Calculations on rhombohedral Na₄HgP₂ (R3̄m) with r²SCAN+rVV10 yield a mean on site force constant (Na) of 34 N/m, a mean on site force constant (Hg) of 120 N/m and a mean on site force constant (P) of 102 N/m.